K₃LiPtO₄ (C2/c) was studied in HSE (remark: the magnetic order is undecided), where its net magnetic moment μ equals 0.00 Bohr magnetons per atom. Rb₆OBr₄ (R3̄c) was studied in r²SCAN, where its net magnetic moment μ equals 0.00 Bohr magnetons per atom. SrMg₈Hg₃S₁₂ (P1) was studied in r2SCANh, where its net magnetic moment μ equals 0.00 Bohr magnetons per atom. Within r2SCANh, Cu15AuSi8Se16S8 (P1) is found to have a net magnetic moment μ of 0.00 Bohr magnetons per atom. Within r²SCAN, PdTe₄ (Pmna) is found to have a net magnetic moment μ of 0.00 Bohr magnetons per atom. Within GGA-PBEsol, BaLaPd₂Sb₂ (P3̄m1) is found to have a net magnetic moment μ of 0.00 Bohr magnetons per atom. Cu2PdTe6 (P21/c) was studied in r2SCAN+rVV10, where its net magnetic moment μ equals 0.00 Bohr magnetons per atom. Within r2SCANh, Be₈GaSn₇As₁₆ (I4̄) is found to have a net magnetic moment μ of 0.00 Bohr magnetons per atom. Within r2SCAN+rVV10, Sr4Ta6O19 (I23) is found to have a net magnetic moment μ of 0.00 Bohr magnetons per atom. MoCrAl₂B₂ (Amm2) was studied in r²SCAN, where its net magnetic moment μ equals 0.00 Bohr magnetons per atom. Within r²SCAN, Ti₄NbC₄ (I4/m) is found to have a net magnetic moment μ of 0.00 Bohr magnetons per atom. Within r²SCAN, MnPd6Bi (P4/mmm) (remark: the magnetic order is undecided) is found to have a net magnetic moment μ of 0.61 Bohr magnetons per atom. Tl₂₄MgZn₇Cl₄₀ (I4̄m2) was studied in HSEsol, where its net magnetic moment μ equals 0.00 Bohr magnetons per atom. NbNi₂Ir (Pmmn) was studied in r²SCAN, where its net magnetic moment μ equals 0.00 Bohr magnetons per atom. Within r²SCAN, TaCo₂B₃ (Pnma) is found to have a net magnetic moment μ of 0.29 Bohr magnetons per atom. Within r²SCAN, Pr₂NiZn (Amm2) (remark: 4f moments left out) is found to have a net magnetic moment μ of 0.00 Bohr magnetons per atom. Cs₃Bi₄ (Immm) was studied in r2SCAN+rVV10, where its net magnetic moment μ equals 0.00 Bohr magnetons per atom. Within HSEsol, MgHgTe2 (R3m) is found to have a net magnetic moment μ of 0.00 Bohr magnetons per atom. Within r2SCANh, Li₂MnN₂ (P3̄m1) (remark: the magnetic order is undecided) is found to have a net magnetic moment μ of 0.00 Bohr magnetons per atom. Within r2SCAN+rVV10, Na₂Mg₃I₈ (R3̄m) is found to have a net magnetic moment μ of 0.00 Bohr magnetons per atom. Chevrel-phase NaMo₆Se₈ was studied in r²SCAN, where its net magnetic moment μ equals 0.00 Bohr magnetons per atom. KNd₂NbO₆ (C2/m) was studied in r2SCAN+rVV10 (remark: 4f moments left out), where its net magnetic moment μ equals 0.00 Bohr magnetons per atom. AgIn₄AlSe₈ (P2) was studied in r2SCAN+rVV10, where its net magnetic moment μ equals 0.00 Bohr magnetons per atom. Within r²SCAN, Ta₂SiAs₃ (P4̄m2) is found to have a net magnetic moment μ of 0.00 Bohr magnetons per atom.